Computed values

1. intermetallic Ta₅Fe (P4/mmm, tetragonal), -2.4% (100) biaxial strain: PBEsol density of states within about 0.2 eV of the Fermi level 0.849 states/eV per atom, spin polarisation near the Fermi level 3.99 %, largest spin moment on one atom 0.757 μB, energy relative to the unstrained cell 15.14 meV/atom, mean in-plane stress, positive in tension -6.208 GPa
2. CsRb₂KH₄ (cesium rubidium potassium hydride) (P4/mmm, tetragonal): r2SCAN density 2.596 g/cm³, mean distance to the nearest neighbour 3.024 Å, lattice constant a 6.058 Å, lattice constant c 6.048 Å, mean distance from Rb to its 6 nearest neighbours 3.027 Å, mean distance from Cs to its 6 nearest neighbours 3.027 Å
3. NbVB4 (Pmmm), 1 + 1 superlattice: PET-OMAD-S (machine-learned potential) bulk modulus 244 GPa
4. Ti₃S (titanium sulfide) (Cmcm, orthorhombic): LDA density of states within about 0.2 eV of the Fermi level 0.733 states/eV per atom
5. PbCdS₂ (lead cadmium sulfide) (R-3m, rhombohedral): r2SCAN (remark: without LO-TO splitting) top optical phonon 257 cm-1
6. chalcopyrite ZnSiAs₂ (I-42d, tetragonal), under 0.5 GPa: r2SCAN (remark: without LO-TO splitting) top optical phonon 399 cm-1
7. NbNiSi₂ (niobium nickel silicide) (P4/nmm, tetragonal): PET-OMat-S (machine-learned potential) lowest optical phonon at the zone centre (negative if imaginary) 139.9 cm⁻¹
8. AlBiSe (aluminum bismuth selenide) (P2₁/m, monoclinic), ε_[010] = -2.4%, uniaxial: LDA volume 28.1 Å³/atom
9. Ba₂ZrPtO₆ (barium zirconium platinum oxide) (Fm-3m, cubic): WC (remark: doubtful: it includes the strain energy of another functional's geometry) energy of formation -2.52 eV/atom
10. intermetallic Ca₂La₂Rh (P4/mmm, tetragonal): mBEEF energy of formation -0.37 eV/atom
11. Mg₅S₄Te (I-4m2, tetragonal): HSE06 (remark: without LO-TO splitting) top optical phonon 390 cm-1
12. Hg₄CdS₅ (mercury cadmium sulfide) (R3m, rhombohedral): PET-MAD-S 1.6 (machine-learned potential) elastic constant C44 10.36 GPa, Poisson's ratio (Hill average) 0.397, longitudinal speed of sound in a polycrystal 3.223 km/s, transverse speed of sound in a polycrystal 1.331 km/s, elastic Debye temperature 151.3 K
13. intermetallic Zn₃IrSn₈ (Pm-3m, cubic): r2SCAN+SOC calculated band gap 0.00 eV
14. SiN₂ (Pa-3, cubic), +2.4% (001) biaxial strain: PBEsol energy relative to the unstrained cell 20.22 meV/atom, mean in-plane stress, positive in tension 17.47 GPa
15. Sc3HfZr2Ni6 (C2/m): HSE06 energy of formation -0.42 eV/atom
16. CaSrOTe (P6₃mc, hexagonal): vdW-DF2 hole mass (harmonic mean over directions) 0.818 m_e, shear modulus (Hill average) 17.40 GPa, Young's modulus (Hill average) 45.37 GPa, elastic constant C11 55.31 GPa, elastic constant C12 27.34 GPa
17. intermetallic Lu₂CuAl₃ (Cm, monoclinic): r2SCAN+SOC density of states within about 0.2 eV of the Fermi level 0.555 states/eV per atom
18. intermetallic CrCo₂Al (Fm-3m, cubic), +2% (001) biaxial strain: rSCAN net moment 0.75 μB/atom; vs experiment: unstrained CrCo2Al (Fm-3m): saturation moment per atom 0.388 μB (ground state)
19. InGeTe2 (R-3m): PBEsol volume 27.4 Å³/atom
20. intermetallic Cu₃Ni (Pmm2, orthorhombic): MACE-MPA-0 (machine-learned potential) volume 11.7 Å³/atom
21. CdSiN₂ (R-3m, rhombohedral), in the CdCN₂ lattice: PET-OMat-S (machine-learned potential) (remark: without LO-TO splitting) top optical phonon 1378 cm-1
22. intermetallic Ba₃Ca (Fm-3m, cubic): r2SCAN+SOC volume 58.9 Å³/atom
23. TaSi₂C₃ (P3m1, trigonal), ε_[0001] = +2%, uniaxial: r2SCAN (remark: without LO-TO splitting) top optical phonon 769 cm-1
24. CoAgTe₄ (cobalt silver telluride) (P2/m, monoclinic), under 1.5 GPa: HSE06 (remark: without LO-TO splitting) top optical phonon 261 cm-1